Simulation summary

With rev-vdW-DF2, we obtain for CH3C(CH2)2NH2 adsorbed on the Mo/N-terminated (001) surface of β-Mo2N a shortest adsorbate-to-substrate C–Mo bond distance of 2.22 Å, a shortest adsorbate-to-substrate H–Mo bond distance of 2.14 Å, a shortest adsorbate-to-substrate N–Mo bond distance of 2.22 Å, a r_max(C–C), adsorbate-internal bonds of 1.54 Å and a C–N bond length in the adsorbate of 1.51 Å.

Calculations on cyclo[C(CHCH)CHCHCHCHCH] adsorbed on Mo(110) with rev-vdW-DF2 yield a shortest adsorbate-to-substrate C–Mo bond distance of 2.21 Å and a r_max(C–C), adsorbate-internal bonds of 1.49 Å.

With rev-vdW-DF2, we obtain for surface-bound CH3NCH2 on silicon-terminated Mo3Si(110) a shortest adsorbate-to-substrate C–Mo bond distance of 2.26 Å, a shortest adsorbate-to-substrate N–Si bond distance of 1.83 Å, a shortest adsorbate-to-substrate N–Mo bond distance of 2.27 Å, a C–H bond length in the adsorbate of 1.10 Å and a d_max(C-N) within the adsorbate of 1.49 Å.